Bi4V2O11 [Cm], O vacancy, site 2a at 0.92 0 0.75, in the growth that favours it most / r²SCAN with HSE06 band edges (remark: further charges may be stable; The perfect crystal gains by a distortion that a defect or a carrier set off in another calculation, so it is probably unstable at 0 K, and these numbers are for the undistorted form) / formation energy at the VBM for charge state +2: -4.45 eV / formation energy at the VBM for charge state +1: -2.31 eV
Zn3WN4 [Pmn21], C on N's site, site 4b at 0.24 0.67 0.62, in equilibrium with the phases into which the crystal would decompose / r²SCAN with HSE06 band edges (remark: further charges may be stable) / formation energy at the VBM for charge state 0: 2.94 eV / formation energy at the VBM for charge state -1: 4.00 eV
CaSi2O5 [P-1], P on Si's site, site 2i at 0.37 0.3 0.93, in the growth that favours it most / r²SCAN with HSE06 band edges / formation energy at the VBM for charge state +1: -2.61 eV / formation energy at the VBM for charge state 0: 3.32 eV / formation energy at the VBM for charge state -1: 7.96 eV
y-yttrium disilicate, point defect Cl_O, Wyckoff position 4f (0.33, 0.08, 0.59), growth conditions most favorable for the defect / r²SCAN with HSE06 band edges (remark: further charges may be stable) / formation energy at the VBM for charge state +1: -1.83 eV / formation energy at the VBM for charge state 0: 3.83 eV / formation energy at the VBM for charge state -1: 8.97 eV
AcCl3 [P63/m], Sr on Ac's site, in the growth that favours it most / r²SCAN+rVV10 with HSE06 band edges (remark: further charges may be stable) / formation energy at the VBM for charge state +1: 1.75 eV / formation energy at the VBM for charge state 0: 1.50 eV / formation energy at the VBM for charge state -1: 2.91 eV
K2Zr(BO3)2 [R-3m], Si on B's site, in the growth that favours it most / r²SCAN with HSE06 band edges (remark: further charges may be stable) / formation energy at the VBM for charge state +1: -0.95 eV / formation energy at the VBM for charge state 0: 2.27 eV / formation energy at the VBM for charge state -1: 5.30 eV
monoclinic SSeSi [C2/m, #12], point defect F_S, under the most favorable growth conditions for the defect / r²SCAN+rVV10 with HSE06 band edges / formation energy at the VBM for charge state +1: 0.59 eV / formation energy at the VBM for charge state 0: 1.73 eV / formation energy at the VBM for charge state -1: 3.82 eV
monoclinic Al₂Ca₃P₄ [C2/c, #15], point defect Al_Ca, Wyckoff position 4e (0, 0.1, 0.25), at the chemical potential limit most favorable to the defect / r²SCAN with HSE06 band edges / formation energy at the VBM for charge state +1: 0.51 eV / formation energy at the VBM for charge state 0: 1.79 eV / formation energy at the VBM for charge state -1: 3.41 eV / formation energy at the VBM for charge state -2: 5.82 eV